{"formula": "Pd3Ag2Au6", "sg": "C2/m", "xc": "DFT (r2SCAN)", "⟨V_Bader⟩(Pd) [Å³]": 15.6, "⟨V_Bader⟩(Ag) [Å³]": 15.0, "⟨V_Bader⟩(Au) [Å³]": 17.8}